Task: estimate the transition-state theory on r2SCAN+rVV10 result for the reaction [CHO2]* + Hf(NMe2)4 → NMe2* + [CHO2]Hf(NMe2)3 (Hf(NMe2)4 = tetrakis(dimethylamido)hafnium) at a full inhibitor layer of HCOOH (bound by HCOOH + OH* → CHO2* + H2O; 4.1 per nm²) on amorphous SiO$_2$ surface bearing 4.1 OH groups per nm² (1.45 nm² surface unit cell, gas-phase pressure of 10 Pa) (remark: not checked against measurements; an unconfirmed saddle; one patch of a glass that a learned potential made; the slab has a lower form; with estimated vibrations).
Answer: log10 of the net rate per site in s⁻¹, ignoring competing reactions (150 °C) -8.5, log10 of the net rate per site in s⁻¹, ignoring competing reactions (250 °C) -8.0 and log10 of the net rate per site in s⁻¹, ignoring competing reactions (350 °C) -7.5

Q: What does rev-vdW-DF2 give for breakdown of Mo(C$_6$H$_6$)(CO)* into Mo(C$_6$H$_6$)* and CO* on an Mo(110) surface carrying a preadsorbed O layer of 8.0 atoms per nm² (surface cell area 1.12 nm²) (remark: this method puts whole depositions too far uphill; the layer rearranges into a higher form than its reference, and a lower one may exist)?
A: The reaction energy (each species adsorbed separately) is 0.54 eV.

Task: estimate the r2SCAN result for an O atom (bonded to 2 In, 1 Ga and 1 Zn; 3.77 Å from the defect) at an O vacancy holding one H (charge +1; as H on metal; the missing O was bonded to 1 In, 1 Ga and 1 Zn; nearest metals In at 1.9 Å, Ga at 2.3 Å, Zn at 2.4 Å, In at 2.8 Å and In at 3.4 Å) in amorphous InGaZnO$_4$ (remark: such values missed their lab check; a learned potential made the glass).
Answer: quadrupole coupling C_Q of ¹⁷O -2.00 MHz and field-gradient asymmetry η 0.77

Q: What does HSE06 on r2SCAN+rVV10 geometries give for non-polar orthorhombic (Pbcn) HfO2 (clamped to the polar phase's (011) plane at +1% biaxial strain, in its own lowest orientation) (remark: not checked against measurements)?
A: The highest filled level relative to the polar Pca21 film's (aligned at the anions) is -0.32 eV and the lowest empty level relative to the polar Pca21 film's (aligned at the anions) is 0.11 eV.

Q: What does vdW-DF2 give for Si(nPr)Cl3 adsorbed on W(110), with half a layer of O in threefold hollows (2×1) (coverage 0.88 per nm², intact) (remark: not checked against measurements; at best metastable, as a reacted form is lower in r2SCAN+rVV10)?
A: The adsorption energy (negative if bound) is -0.63 eV.

Q: What does r2SCAN+rVV10 give for the reaction RuCp2 → C10H9Ru* + H* (by C-H scission; RuCp2 = bis(cyclopentadienyl)ruthenium) at a full inhibitor layer of ethanol (bound by EtOH → C2H5O* + ½ H2; 5.7 per nm²), less one molecule per cell, on clean ruthenium (0001) surface (1.57 nm² supercell) (remark: the inhibitors move aside, over an unknown barrier)?
A: The reacting C-H distance at the transition state is 1.48 Å, the reacting H-Ru distance at the transition state is 1.67 Å and the reacting C-Ru distance at the transition state is 2.07 Å.

Q: What does rev-vdW-DF2 give for the band of the scissor of BH2 bonded to two Si (one mode per cell) at the reacting site after the step B2H6(g) → BH3* + BH3(g) (at the two atoms of one dimer (bare Si and bare Si)) on otherwise H-covered Si(001)-2×1 (2.4 nm² cell) (remark: the product may have lower forms)?
A: The harmonic wavenumber is 1029 cm-1.

Task: estimate the optB88-vdW//rev-vdW-DF2 result for the reaction H2* + F* → HF* + H* on Si-terminated C54-TiSi2(111) (remark: not checked against measurements).
Answer: reaction energy (each species adsorbed separately) 0.81 eV